cleavage of the Si–Ge bond by aqueous F⁻ in the Si(GeH3)(OH)2-GeH3 cluster model of SiGe, plus 2 explicit H2O, etchant conc. 1 M, proceeding associatively by ωB97M-V/SMD//B3LYP-D4 (remark: this method missed its lab check) => G_rel of the reactant complex (RC) at 25 °C, with the infinitely separated reactants set to zero 0.3 kJ/mol, G(TS1) − G(separated reactants) for Si–F formation at 25 °C 18.7 kJ/mol, G_rel of the 1st intermediate (adduct, T = 25 °C, referenced to separated reactants) 6.1 kJ/mol, ΔG‡(TS2) with respect to the separated reactants for Si–Ge bond scission at 25 °C 8.6 kJ/mol, relative free energy of the bond-cleaved second intermediate bearing a new group on its center (25 °C, sum of isolated reactants set to zero) -10.9 kJ/mol, free energy of the H-transfer transition state TS3 relative to the isolated reactants at 25 °C 0.5 kJ/mol
wurtzite AlN, substitutional Ru impurity at the Al site, charge +2, spin 1/2, about Cs symmetry, nucleus: Al with 4 N at 1.85 to 2.01 Å, 3.03 Å from the atom with the most spin by DD-PBE0 on HSE06 geometries => ²⁷Al quadrupolar coupling constant 13.0 MHz, atomic spin population (Voronoi partitioning) 0.012 electrons
O2 on fluorinated cubic bixbyite Y2O3(111) at 9.3 F nm⁻², adsorbed without dissociation, 0.52/nm² by ωB97M-V//r²SCAN+rVV10 (remark: not checked against measurements; one of several forms of this termination) => electronic adsorption energy ΔE_ads, exothermic negative -0.17 eV
B-Nb2O5 [C2/c], interstitial Ag by G₀W₀@r²SCAN + r²SCAN relaxation energies (remark: a lower state may be missing; less sure for a partly filled d or f shell; an unsure finite-size correction; a charge may not be stable; the host's gap is unsure; not converged with the cell's size; not checked against measurements) => (5+/4+) CTL above the VBM 0.51 eV, (4+/3+) CTL above the VBM 0.63 eV
unsupported 6-cation-layer ZrO2 (100) slab cleaved from the antipolar Pbca phase, indexed with a = 10.1 Å, b = 5.3 Å, c = 5.1 Å, clean slab biaxially strained by -3% by r²SCAN+rVV10 (remark: not checked against measurements; it may have no barrier to the lower form; only metastable) => magnitude of the in-plane cation off-centering relative to the anions at the slab center 0.216 angstrom, magnitude of the cation off-centring relative to the anions, perpendicular to the surface, at the centre of the film 0.005 angstrom
rock-salt MgO, substitutional S impurity at the O site, uncharged by HSE06 (partly with r²SCAN force constants) + T-matrix (remark: not checked against measurements) => lowest frequency of resonant phonon scattering, identified from phase shifts, sharp or broad 6.9 THz
a parallel bilayer of WS2 sliding from AbA BcB to AbA CaC stacking, under a vertical pressure of 1 GPa, sites lettered from the bottom, anions in capitals by optB86b-vdW (remark: not checked against measurements) => interlayer shear strength 649 MPa
adsorbate-free Ni(111) surface, ordered monolayer of the alcohol C4H10O (R-OH → RO* + ½ H2, R = butyl), coverage 5.5 molecules nm⁻², 2 per surface cell by BEEF-vdW on rev-vdW-DF2 geometries (remark: this kind of calculation missed its lab check; such changes were mostly too negative) => work function shift ΔΦ on coating -2.04 eV
the reaction Co(acac)3* → Co(CH3C(O)CHC(CH2)O)(acac)2* + H* on Co/Si-terminated CoSi(100) precovered with 1.3 acac per nm², 1.56 nm² cell, acac: acetylacetonate by harmonic transition-state theory on r²SCAN+rVV10//rev-vdW-DF2 (remark: the same calculation in rev-vdW-DF2 missed its lab check on clean surfaces' barriers; any barrier to entering the layer is left out; the slab's lower magnetic state isn't used; may be too fast, as any rise to the separated fragments isn't counted) => decadic logarithm of the reactive sticking coefficient at 300 °C in the absence of blocking by the layer -4.7
O interstitial at the SiO2/Si0.75Ge0.25(001) interface (Si0.75Ge0.25 strained to Si), depth 0.1 Å in Si0.75Ge0.25 (interface 1), 2-fold Si coordination for q = 0, 2-fold for q = -2 by r2SCAN (remark: one site in one model; shallow levels aren't counted) => q (E_VBM ≤ E_F ≤ E_CBM, Si0.75Ge0.25) 0.00 e
2×1-reconstructed Si(100) slab with both atoms of every dimer singly H-terminated, C atom (in C11H21O2; bonded to 3 H and C; one of 6 alike) of reacted 2,2,6,6-tetramethyl-3,5-heptanedione (enol) (turned into C11H21O2 (with H from the slab, on Si)), adsorbed at an areal density of 0.42/nm² by PBEsol ΔSCF on r²SCAN+rVV10 geometries (remark: not checked against measurements; other products may be lower) => core-level C 1s binding-energy shift (relative to C bonded to 3 H and C in gaseous Hthd, a mean over 6 such atoms) -0.97 eV
α-Ga2O3 (R-3c) doped with Ti on 1.56% of the Ga sites (6.5×10²⁰ cm⁻³), neutral dopant array, unrelaxed cell (undoped r2SCAN lattice), site symmetry 1, SOC off by r2SCAN (remark: not checked against measurements; another form is close in energy, and other methods may prefer it; dopant states pin the Fermi level, so the carrier count is an estimate) => total magnetization per dopant atom 1 μB, μ(Ti) 0.87 μB, local magnetic moment on the neighbors of Ti -0.01 μB
bare rutile SnO2(110), ordered monolayer of the phosphonic acid C11H23O3P (R-PO(OH)2 → RPO3H* + H*, R = undec-10-enyl, H* on a surface anion) by r²SCAN+rVV10 on rev-vdW-DF2 geometries (remark: not checked against measurements; sensitive to the slab's thickness; a small difference, which magnifies errors; at one density or more, a proton has passed between the heads, so the equation gives their average form; at one density or more, protons moved, so the layer isn't quite the equation's product) => differential reaction energy per molecule from 2.33 to 3.11 molecules/nm² (negative = favorable) -3.0 eV
Al(C2H5)3(g) + 12 Ti(CH3)Cl3(g) = Ti3Al(s) + 9 TiCl4(g) + 9 C2H2(g) + (33/2) H2(g) by optB88-vdW//rev-vdW-DF2 (remark: this method missed its lab check, putting depositions too far uphill) => reaction energy without zero-point or thermal corrections 27.03 eV, Gibbs free energy change at 200 °C for gaseous reactants and products each at 1 bar 12.03 eV, Gibbs free energy change at 300 °C for gaseous reactants and products each at 1 bar 9.58 eV, Gibbs free energy change at 400 °C for gaseous reactants and products each at 1 bar 7.10 eV
TS for the homogeneous vapor-phase exchange of ligands that converts AlH2Cl and SiH4 into AlH3 and SiH3Cl, on the singlet potential energy surface by ωB97X-D3(BJ) => absolute frequency of the imaginary mode 280 1/cm, d(Al–Si) of the additional bond between the reactants 2.92 angstrom, Mayer bond index of the additional Al–Si bond joining the two reactants 0.20, overall charge on the first reactant's atoms by Hirshfeld (stockholder) partitioning 0.00 e
a bilayer of WSiGeN4 (N-Si-N-W-N-Ge-N from the bottom) on WSiGeN4 (N-Ge-N-W-N-Si-N from the bottom) sliding from AbBcBbA BcCaCcB to AbBcBbA CaAbAaC stacking, sites lettered from the bottom, anions in capitals by optB86b-vdW (remark: the same calculation in r2SCAN+rVV10 missed its lab check) => shear domain wall thickness in the FK model 6.76 nm
polar orthorhombic Pca21 phase of Hf0.5Zr0.5O2 with selenium on 1.56% of the anion sites, 0 GPa, Hf16Zr16O63Se quasirandom supercell, single configuration, single domain, 1-axis on the long axis, 3-axis on the polarization vector as defined from cubic fluorite by LDA (remark: not checked against measurements) => piezoelectric coefficient e33 -1.49 C m⁻², piezoelectric coefficient e31 -1.17 C m⁻², piezoelectric coefficient e32 -1.34 C m⁻², piezoelectric coefficient e15 -0.08 C m⁻², piezoelectric coefficient e24 0.69 C m⁻²
diamond (C), N substitutional adjacent to a Sn substitutional, minimum-energy configuration at every charge state by HSE06 => defect level E(+1/0) − E_v, hydrostatic strain with ΔV/V₀ = -1.5% 3.637 eV, defect level E(+1/0) − E_v, hydrostatic strain with ΔV/V₀ = +1.5% 3.484 eV, charge transition level ε(+1/0) relative to the VBM at -2% biaxial strain in the (001) plane, most favorable defect orientation 3.258 eV, charge transition level ε(+1/0) relative to the VBM at +2% biaxial strain in the (001) plane, most favorable defect orientation 2.966 eV, defect level E(+1/0) − E_v in the most stable orientation, uniaxially stressed along [110] to -1% strain 3.462 eV, defect level E(+1/0) − E_v in the most stable orientation, uniaxially stressed along [110] to +1% strain 3.345 eV
a free-standing (001) film of 6 cation layers cut from monoclinic (P21/c) ZrO2, 2×1 cell, bare, doped with 1 Ti for Zr per 54 Å² cell, dopants in the outermost cation layer by one-shot HSE06 on r²SCAN+rVV10 orbitals and geometries (remark: the same calculation in r2SCAN+rVV10 missed its lab check) => E_seg (vs. middle of the film, negative = favorable) -0.887 eV per Ti
amorphous In-Zn oxide (In:Zn = 1:2), O atom (bonded to 1 In and 3 Zn; 3.52 Å from the defect) at interstitial H (charge +1; as a hydroxyl; nearest metals Zn at 2.4 Å, Zn at 2.4 Å, Zn at 2.5 Å, Zn at 2.6 Å and In at 2.6 Å) by HSE06 on r²SCAN geometries (remark: such values missed their lab check; a learned potential made the glass; the sign means little, as η is near 1) => electric quadrupole coupling constant C_Q of the O-17 nucleus -1.83 MHz
clean Si(001)-2×1 whose outermost atomic layer is As, neutral S atom on Si's site, 2.36 nm² surface cell by HSE06-D3(BJ)//r²SCAN+rVV10 (remark: r2SCAN+rVV10 missed its lab check; its electronic state is in doubt; may include the trapping of the dopant's carrier; the dopant has lost some of that site's bonds) => fourth-layer segregation energy between the dimer rows, referenced to the ninth layer, negative if favourable -0.12 eV
OSiMe3- and OH-terminated amorphous SiO2 (2.1 and 2.1 per nm², respectively), surface O atom (bonded to H and Si, and to Hf of the adsorbate; donating an H bond to O; 2.7 Å below the adsorbate-free surface's top heavy atom; one of 2 alike) beside intact adsorbed HfBr4, adsorbed at an areal density of 0.69/nm² by r²SCAN on r²SCAN+rVV10 geometries (remark: one small patch, and a learned potential made the glass; the surface is metastable, as it has a lower form) => ground-state Bader charge of O -1.53 e, final-state partial charge on O from Bader analysis, including the charge of the core hole -0.91 e
InGaZnO4 (amorphous, low density, 5.53 g/cm³), O atom (bonded to 2 In, 1 Ga and 1 Zn; 2.45 Å from the defect) at an O vacancy with one H 2.2 Å away (charge -1; as H on metal; the missing O was bonded to 2 In and 1 Ga; the metals nearest to the vacant site are In at 1.4 Å, In at 1.9 Å, Ga at 2.9 Å, Zn at 3.0 Å and Ga at 3.1 Å) by LAK on r²SCAN geometries (remark: such values missed their lab check; a learned potential made the glass; it may ionize in a larger cell; metals trap two of the electrons, and in HSE06 such forms are almost never as stable as charge +1) => electric quadrupole coupling constant C_Q of the O-17 nucleus 2.83 MHz
non-crystalline In-Ga oxide of metal composition In:Ga = 3:1, O atom (bonded to 1 In and 2 Ga; 3.00 Å from the defect) at an O vacancy with one H 2.6 Å away (charge -1; as H on metal; the missing O was bonded to 3 In; the metals nearest to the vacant site are In at 1.6 Å, In at 2.2 Å, In at 2.5 Å, In at 2.8 Å and Ga at 3.0 Å) by r2SCAN (remark: such values missed their lab check; a learned potential made the glass; it may ionize in a larger cell; metals trap two of the electrons, and in HSE06 such forms are almost never as stable as charge +1) => electric quadrupole coupling constant C_Q of the O-17 nucleus 3.18 MHz, asymmetry parameter η of the electric field gradient tensor 0.58